DFT-r2SCAN predicts that an extra Ag atom in organosilicate glass (SiCOH) with two methyl groups to three Si (charge 0, mean over cells' lowest sites) (remark: this method missed its lab check; the glass is a bond-switching model) has a separation of the silver atom from its closest neighbor of 2.80 Å.